Computed values

Calculations on the Fm3̄m TiN(100)/F4̄3m TaRuSb(100) interface with r2SCAN+rVV10 (remark: this method failed a lab check: work of separation) yield a W_sep of 2.12 J m-2. Calculations on the I4/mmm In(110)/Pm3̄m TiRu(100) interface, coincidence cell 4 with r2SCAN+rVV10 yield a W_sep of 3.33 J m-2, a smallest cross-interface atomic separation of 2.75 Å and a work function difference (In minus TiRu) of 0.287 eV. With r2SCAN+rVV10 with HSE06 band edges, we obtain for I4₁/amd TiO₂(101) contacted by P6/mmm YCu₅(101̄0) (remark: this method failed a lab check: a barrier's change between two metals on one substrate) an E_c − E_F at the interface of 0.0619 eV and an E_F − E_v at the interface of 3.53 eV. Calculations on the I4₁/amd WB(001)/Fm3̄m Rh(100) interface with r2SCAN+rVV10 yield a W_sep of 5.22 J m-2, a smallest cross-interface atomic separation of 2.01 Å and a work function difference (WB minus Rh) of -0.502 eV. With r2SCAN+rVV10, we obtain for the P6₃/mmc Hf(101̄0)/P6₃/mmc Zr(101̄0) interface, coincidence cell 4 a W_sep of 4.30 J m-2, a smallest cross-interface atomic separation of 3.17 Å and a work function difference (Hf minus Zr) of 0.238 eV. Calculations on the a-AlNbO₄–4H-SiC interface with DFT-r2SCAN (remark: a learned potential made the glass) yield a volumetric mass density of the gate dielectric of 3.38 g/cm^3 and a gate dielectric optical permittivity ε_opt of 3.22. With r2SCAN+rVV10, we obtain for the Fm3̄m Al(111)/Fd3̄m ZrMo₂(111) interface, coincidence cell 3 a W_sep of 4.10 J m-2, a smallest cross-interface atomic separation of 2.69 Å and a work function difference (Al minus ZrMo₂) of -0.600 eV. With r2SCAN+rVV10, we obtain for Fm-3m NiSi2(110) on Fm-3m ScB12(100), fit 2 a W_sep of 2.37 J m-2, a smallest cross-interface atomic separation of 2.06 Å and a work function difference (NiSi₂ minus ScB₁₂) of 0.777 eV. With r2SCAN+rVV10 with HSE06 band edges, we obtain for R-3m Ba3V2O8(01-12) on Pm-3m SrTiO3(110) a valence-band edge of Ba₃V₂O₈ above that of SrTiO₃ of -0.602 eV and a conduction-band edge of Ba₃V₂O₈ above that of SrTiO₃ of 1.40 eV. With r2SCAN+rVV10 with HSE06 band edges, we obtain for the 1L α-In₂Se₃ (octahedral In down)/Os(101̄0) interface (remark: the sheet didn't stay whole; this method failed a lab check: a barrier's change between two contacts, against spectra) an E_c − E_F at the interface of 0.115 eV and an E_F − E_v at the interface of 1.42 eV. With r2SCAN+rVV10, we obtain for Pm-3m Ba3SnO(100) on P42/nmc ZrO2(100) (remark: this method failed a lab check: work of separation) a W_sep of 1.35 J m-2. With r2SCAN+rVV10 with HSE06 band edges, we obtain for I4/mmm Ca₄As₂O(101)/P4̄2₁m BaTe₃(100) a valence-band edge of Ca₄As₂O above that of BaTe₃ of 0.679 eV and a conduction-band edge of Ca₄As₂O above that of BaTe₃ of 1.16 eV.